crystal & space group & theory & calculated energy band gap [eV] \\
\hline
MoHg₃O₄ & P2/c & HSE06 & 1.53 \\